Simulation summary

At the transition-state theory on ωB97M-V//r2SCAN+rVV10 level, the reaction OH* + BuNH2 → C4H10N* + H2O (BuNH2 = butylamine) on a-SiO2 with a surface OH coverage of 4.1 per nm² (10 Pa gas pressure, 1.45 nm² cell) (remark: r2SCAN+rVV10 missed its lab check on sticking probabilities; a lower path may exist; one patch of a glass that a learned potential made; the slab has a lower form) shows an E_a(from adsorbed state, 250 °C) in the Arrhenius rate law of 1.65 eV, a log10[k(250 °C)/s⁻¹] for the adsorbed precursor state reacting of -3.5, a log10 k_r (reverse reaction, k_r in s⁻¹) at 250 °C of 8.3 and a log10 of the reaction probability per surface collision at 250 °C of -10.5.
At the TASK level, a stack of amorphous SiO2 on monolayer MoS2 (interface no. 2) (remark: one small model of the interface; the same calculation in HSE06 missed its lab check) shows a valence band offset (VBM of monolayer MoS2 less that of amorphous SiO2) of 2.40 eV and a conduction band offset (CBM of amorphous SiO2 less that of monolayer MoS2) of 4.34 eV.